First-principles data

Within DFT-r2SCAN, tetragonal PdCs2I6 (space group I4/mmm, tetragonal) (+1% biaxial strain in the (001) plane) is found to have an electron effective mass of 0.15 m0.

tetragonal ordered Ge2.5Si0.5N4 (space group I-4, tetragonal) was studied in DFT-PBE, where its electron effective mass equals 0.24 m0.

monoclinic Cu7InO4 (space group P2/m, monoclinic) (+3% biaxial strain in the (100) plane, other dimensions held) was studied in DFT-PBE, where its electron effective mass equals 0.23 m0.

Within DFT-PBEsol, a sheet of CuAlTe2 (+3% uniaxial strain in its plane, at right angles to a shortest lattice vector) is found to have an electron effective mass of 0.20 m0.

tetragonal NbNa3O8 (space group I-42m, tetragonal) was studied in DFT (LDA), where its electron effective mass equals 2.07 m0.

monoclinic LuYSi2O7 (space group C2/m, monoclinic) was studied in DFT-r2SCAN, where its electron effective mass equals 0.51 m0.

monoclinic Zn2CdSeTe2 (space group Cm, monoclinic) (-1.2% biaxial strain in the (010) plane) was studied in vdW-DF2, where its electron effective mass equals 0.07 m0.

rhombohedral Nb2Na2O3Se3 (space group R3, rhombohedral) (on the lattice of Na2Nb2O3S3) was studied in DFT-PBE, where its electron effective mass equals 0.68 m0.

Within r²SCAN+D4, hexagonal MgS (space group P63mc, hexagonal) (+3% biaxial strain in the (0001) plane) is found to have an electron effective mass of 0.27 m0.

Rb2ScAgBr6 (space group Fm-3m) (+4.5% biaxial strain in the (111) plane, other dimensions held) was studied in optB88-vdW, where its electron effective mass equals 0.52 m0.

Within DFT (LDA), monoclinic GaBAl4N6 (space group Cm, monoclinic) is found to have an electron effective mass of 0.37 m0.

monoclinic Lu4PO4Cl (space group C2/m, monoclinic) was studied in DFT-PBE, where its electron effective mass equals 0.34 m0.